At the vdW-DF-cx level, Co1 Mo4 Nb1 (Cmm2) (in the NbWMo4 lattice) shows a total magnetic moment per atom of 0.20 μ_B/atom.